{"formula": "P42/nmc tetragonal ZrO₂ containing 6.25% germanium on the metal sites", "case": "in-plane lattice fixed to the polar phase's (001) plane at 0% biaxial strain, most stable orientation of this phase, one Zr₃₀Ge₂O₆₄ special quasirandom structure", "xc": "r2SCAN+rVV10", "remark": "this method missed its lab check", "energy relative to the polar Pca21 film [meV per formula unit]": -11.5}
{"formula": "the reaction SiI2OCH(CH3)2* → CH3CH(CH3)O* + SiI2* on Si-terminated C49-TiSi2(021) (axes a < c < b)", "xc": "harmonic transition-state theory on rev-vdW-DF2", "remark": "this method missed its lab check on barriers", "log10 of the forward rate constant in s⁻¹ (200 °C)": 9.9, "log10 of the forward rate constant in s⁻¹ (300 °C)": 10.3, "log10 of the forward rate constant in s⁻¹ (400 °C)": 10.7}
{"formula": "amorphous Al₂O₃ with 7.2 OH per 100 Å² of surface", "case": "reaction [CH3O3S]* + MoCl5 → Cl* + [CH3O3S]MoCl4 at a full inhibitor layer of methanesulfonic acid (bound by MeSO3H + OH* → CH3SO3* + H2O; 3.6 per nm²), lateral cell area: 1.11 nm²", "xc": "optB88-vdW//r2SCAN+rVV10", "remark": "not checked against measurements; from a constrained structure, not a true saddle; one patch of a glass that a learned potential made; the slab has a lower form; the true top may be higher", "transition-state energy (relative to the separated reactants) [eV]": 0.03, "activation barrier (from the adsorbed state) [eV]": 1.19}
{"formula": "bare Au(111)", "case": "ordered monolayer of the carboxylic acid C9H18O2 (R-COOH → RCOO* + ½ H2, R = octyl)", "xc": "optB88-vdW on rev-vdW-DF2 geometries", "remark": "not checked against measurements; without the herringbone reconstruction; a small difference, which magnifies errors", "reaction energy per added molecule (on going from 3.92 to 4.58 per nm², negative if favourable) [eV]": -0.9, "reaction energy per added molecule (on going from 4.58 to 5.49 per nm², negative if favourable) [eV]": -1.1}
{"formula": "dissociative electron ionisation of isolated Sn(NH₂) (products: Sn⁺, NH₂, 2 e⁻)", "xc": "B2GP-PLYP-D3(BJ)//ωB97X-D3(BJ)", "remark": "not checked against measurements", "thermochemical threshold energy at 0 K [eV]": 10.09}
{"formula": "gas-phase reaction RuO2 → RuO + O", "xc": "a collision-limit estimate on ωB97M-V//PBE0-D3(BJ)", "remark": "not checked against measurements; spin-orbit coupling is treated only roughly", "log10 of an upper bound on the high-pressure rate constant in s⁻¹ (200 °C)": -39.7, "log10 of an upper bound on the high-pressure rate constant in s⁻¹ (300 °C)": -29.8, "log10 of an upper bound on the high-pressure rate constant in s⁻¹ (400 °C)": -22.8}
{"formula": "Al", "sg": "Fm-3m", "case": "Co on Al's site at the coherent twin boundary on (111)", "xc": "r²SCAN", "distance from Co to its nearest atom (on the site nearest the fault plane) [Å]": 2.726, "distance from Co to its nearest atom (far from the fault) [Å]": 2.719, "relaxation volume (far from the fault) [Å³]": -10.5}
{"formula": "surface dissociation step CH₃CCC(CH₃)O* + * → CH₃CCCCH₃* + O* on Al/Ni-terminated NiAl(110)", "xc": "r2SCAN+rVV10//rev-vdW-DF2", "remark": "the same calculation in rev-vdW-DF2 missed its lab check", "activation barrier from the adsorbed reactant [eV]": 0.83, "energy of the transition state relative to the gas-phase reactant [eV]": -2.16}
{"formula": "amorphous phase of In-Ga-Zn-O with 2:3:1 cation stoichiometry", "case": "In atom (neighbours O at 2.06, 2.13, 2.14, 2.19, 2.26 and 2.53 Å; nearest metal Ga at 3.07 Å; 4.97 Å from the defect) at an O vacancy holding one H (charge 0; as H on metal; the missing O was bonded to 2 In and 2 Ga; nearest metals In at 1.7 Å, Zn at 1.8 Å, Ga at 2.2 Å, Ga at 3.2 Å and Ga at 3.6 Å)", "xc": "LAK on r2SCAN geometries", "remark": "not checked against measurements; a learned potential made the glass; it may ionize in a larger cell; the isotropic part lacks core polarization; this form is never the stable one in HSE06", "isotropic ¹¹⁵In hyperfine coupling [MHz]": 84.0, "principal ¹¹⁵In hyperfine value (smallest in size) [MHz]": 82.0, "principal ¹¹⁵In hyperfine value (middle in size) [MHz]": 83.0, "principal ¹¹⁵In hyperfine value (largest in size) [MHz]": 87.0}
{"formula": "unsupported 5-cation-layer (111) slab cleaved from ferroelectric o-Hf₀.₅Zr₀.₅O₂ (Pca21)", "case": "polarization along c, alternating Hf/Zr cation planes, biaxially strained by -1.5%, bare surfaces", "xc": "r2SCAN+rVV10", "remark": "not checked against measurements", "in-plane stress along the cell's 7.04 Å edge (of the equally strained bulk crystal, positive if tensile) [GPa]": -5.99, "in-plane stress perpendicular to the cell's 7.04 Å edge (of the equally strained bulk crystal, positive if tensile) [GPa]": -6.85, "in-plane shear stress magnitude along the cell's 7.04 Å edge (of the equally strained bulk crystal) [GPa]": 0.53}
{"formula": "the gas-phase dissociative electron attachment e⁻ + Si(vinyl)3 → Si(vinyl)2 + C2H3⁻", "xc": "B2GP-PLYP-D3(BJ)//ωB97X-D3(BJ)", "remark": "not checked against measurements", "thermochemical threshold energy at 0 K [eV]": 2.35}
{"formula": "CHCHCHCHCHC adsorbed on the N/Ti-terminated TiN(100) surface", "xc": "rev-vdW-DF2", "net Bader charge on the adsorbate [e]": -0.84, "work function change on adsorption (one adsorbate per 1.07 nm²) [eV]": 0.53, "highest harmonic wavenumber of the adsorbate [cm-1]": 3038}